Calculated properties

transition-state theory on optB88-vdW//r2SCAN+rVV10 run on amorphous Si3N4 with 4.3 NH2 and 4.3 NH per nm², reaction [C4H10N]H* + HfCp(NMe2)3 → [C4H10N]Hf(C5H5)(NMe2)2* + HNMe2 (HfCp(NMe2)3 = (cyclopentadienyl)tris(dimethylamido)hafnium) at a full inhibitor layer of butylamine (bound by BuNH2 → C4H11N*; 1.7 per nm²), less one molecule per cell,, 1.16 nm² cell, gas at 10 Pa (remark: not checked against measurements; its edge-sharing tetrahedra may be unusually reactive; one patch of a glass that a learned potential made; the slab has a lower form; with estimated vibrations) finished: Arrhenius Ea of the reaction from the adsorbed state at 250 °C = 0.70 eV, log10 of the rate constant from the adsorbed state in s⁻¹ at 250 °C = 5.0, log10 of the rate constant of the reverse reaction in s⁻¹ at 250 °C = 12.8, log10 of the reactive sticking coefficient at 250 °C = -1.2
transition-state theory on r2SCAN+rVV10 run on model SiOCH: methylated a-SiO2, 2.8 Si-CH3 nm⁻², 1.4 OH nm⁻², reaction O-H* + Hf(NO3)4 → O-Hf(NO3)3* + HNO3, supercell area 1.45 nm², p_gas = 10 Pa (remark: this method missed its lab check on sticking probabilities; one patch of a glass that a learned potential made; the saddle covers only an earlier part of the step; the slab may have a lower form) finished: Arrhenius Ea of the reaction from the adsorbed state at 250 °C = 0.43 eV, log10 of the forward prefactor in s⁻¹ at 250 °C, with the adsorbed state as the initial state = 12.6, log10 of the rate constant from the adsorbed state in s⁻¹ at 250 °C = 8.5, log10 of the reactive sticking coefficient at 250 °C = -1.5
transition-state theory on optB88-vdW//r2SCAN+rVV10 run on bare TiN(100), reaction [C4H9S]* + MoCp2H2 → H* + [C4H9S]MoH(C5H5)2 (MoCp2H2 = bis(cyclopentadienyl)dihydridomolybdenum) at a full inhibitor layer of butanethiol (bound by BuSH → C4H9S* + ½ H2; 5.6 per nm²), less one molecule per cell,, 1.78 nm² cell, gas at 10 Pa (remark: not checked against measurements; a higher saddle may lie on the way; from a constrained structure, not a true saddle; the reference layer relaxed to a lower form; with estimated vibrations) finished: Arrhenius Ea of the reaction from the adsorbed state at 250 °C = 2.73 eV, log10 of the rate constant from the adsorbed state in s⁻¹ at 250 °C = -14.0, log10 of the reactive sticking coefficient at 250 °C = -25.7
transition-state theory on optB88-vdW//r2SCAN+rVV10 run on amorphous HfO2 with 6.7 OH/nm², reaction [C3H7O]* + HfCp(NMe2)3 → NMe2* + [C3H7O]Hf(C5H5)(NMe2)2 (HfCp(NMe2)3 = (cyclopentadienyl)tris(dimethylamido)hafnium) at a full inhibitor layer of isopropanol (bound by iPrOH + OH* → C3H7O* + H2O; 5.0 per nm²), supercell area 1.19 nm², p_gas = 10 Pa (remark: not checked against measurements; from a constrained structure, not a true saddle; one patch of a glass that a learned potential made; with estimated vibrations) finished: Arrhenius Ea of the reaction from the adsorbed state at 250 °C = 4.95 eV, log10 of the rate constant from the adsorbed state in s⁻¹ at 250 °C = -39.6, log10 of the reactive sticking coefficient at 250 °C = -49.8